First-principles data

Within r²SCAN ΔSCF, an In atom (neighbours O at 2.13, 2.13, 2.14 and 2.22 Å; H at 1.75 Å; nearest metal In at 3.31 Å; 1.75 Å from the defect) at interstitial H (charge -1; as H on metal; nearest metals In at 1.8 Å, Ga at 2.7 Å, In at 2.9 Å, Ga at 3.3 Å and Ga at 3.7 Å) in amorphous In-Ga-Zn-O (In:Ga:Zn = 2:2:1) (remark: not checked against measurements; a learned potential made the glass; usually not the lowest form at this charge; includes a lasting rearrangement of the glass; without the cell's charged background, about 0.2 eV higher per unit of positive charge) is found to have an In 3d XPS binding energy shift vs. the mean over In atoms in the defect-free film of -0.62 eV.